HSE06 gives Al2Mg3O6 in R3m a theoretical minimum direct band gap of 5.471 eV.

GFN1-xTB (tight binding) gives SnGe3Si10 in R3m (+2% biaxial strain in the (0001) plane) (remark: doubtful: the gap is so narrow that the bands may be crossed or inverted) a theoretical minimum direct band gap of 0.695 eV.

vdW-DF2 predicts that Sr6AsP2At3 in C2/m (-1% uniaxial strain along [100]) has a theoretical minimum direct band gap of 1.549 eV.

HSE06 gives Ir5Ta4P5 in I-4 (at 4 GPa) a theoretical minimum direct band gap of 1.811 eV and a hole effective mass (harmonic mean over directions) of 2.091 m_e.